Simulation summary

[harmonic transition-state theory on rev-vdW-DF2] reaction Ru(tmm)(CO)3* → Ru(CO)3* + tmm* on Ru(10-15) precovered with 2.4 tmm per nm², 1.69 nm² cell, tmm: trimethylenemethane (remark: this method missed its lab check on clean surfaces' barriers; the barrier may be far too high, as the path may not begin at the reactant's lowest pose; may be too fast, as any rise to the separated fragments isn't counted): log10 of the probability of reaction per impinging gas molecule at 300 °C, provided the layer does not block it = 0.0
[harmonic transition-state theory on optB88-vdW//rev-vdW-DF2] the reaction CH3CH2I* → CH3CHI* + H* on Rh(111) precovered with 9.9 F per nm², 1.01 nm² cell (remark: the same calculation in rev-vdW-DF2 missed its lab check on clean surfaces' barriers; any barrier to entering the layer is left out): log10 of the probability of reaction per impinging gas molecule at 300 °C, provided the layer does not block it = 0.0
[harmonic transition-state theory on optB88-vdW//rev-vdW-DF2] reaction HI* → H* + I* on Mo(110) precovered with 1.7 PhEt per nm², 1.75 nm² cell, PhEt: ethylbenzene (remark: the same calculation in rev-vdW-DF2 missed its lab check on clean surfaces' barriers; the search may have missed a lower arrangement of the layer; any barrier to entering the layer is left out; the saddle is mainly another motion than the bond's breaking): log10 of the probability of reaction per impinging gas molecule at 300 °C, provided the layer does not block it = 0.0
[harmonic transition-state theory on rev-vdW-DF2] reaction Ir(MeCp)(cod)* → Ir(cyclo[CCH2CH2CHCHCH2CH2CH])(MeCp)* + H* on Ir(111) precovered with 3.7 NH per nm², 1.61 nm² cell, cod: 1,5-cyclooctadiene (remark: this method missed its lab check on clean surfaces' barriers; the layer has a lower arrangement that the search missed; the search may have missed a lower arrangement of the layer; any barrier to entering the layer is left out; may be too fast, as any rise to the separated fragments isn't counted): log10 of the probability of reaction per impinging gas molecule at 300 °C, provided the layer does not block it = -4.0